DFT results

Q: What does MACE-MPA-0 (machine-learned potential) give for CrAg5 (Cmmm)?
A: The V/N is 18 Å³ per atom.

Task: estimate the HSE06 result for Ga2TaSbO8 (Cmmm) (external pressure of 3 GPa).
Answer: V/N 11 Å³ per atom